Within HSE06@PBE, a (001)-oriented cristobalite-type germanium oxide surface (space group P4_12_12, #92) (t_film = 5.5 Å) is found to have a theoretical lowest direct bandgap of 3.736 eV. Measurements on bulk GeO2 (rutile, P42/mnm) find a band gap of 4.68 eV.
A neutral barium monovacancy (V(Ba)) in Ba2SnTiO6 (space group Fm-3m, #225) (30 atoms/cell) was studied in PBE+U (remark: doubtful: the moment doesn't fit the electron count, so bands are partly filled on this k-mesh), where its total spin moment per cell equals 0.929 μ_B and its maximum local spin moment equals 0.071 μ_B.